{"formula": "Ga₃AlP₃As", "sg": "Pm, monoclinic", "case": "Hg_Al center, substitution level 1/4", "xc": "DFT-HSE06", "calculated widest band gap in the vicinity of the Fermi level [eV]": 1.792, "calculated E_LUMO − E_HOMO [eV]": 0.000}